DFT results

We ran PET-OMat-S (machine-learned potential) on wurtzite InSb in P63mc (+2.4% uniaxial strain along [1-100], other dimensions held) and found that its lowest zone-centre optic mode frequency (negative when imaginary) is 31.14 1/cm.
When Nb5Zr in P2/m is calculated with DFT (PBE), the lowest zone-centre optic mode frequency (negative when imaginary) is 57.59 1/cm.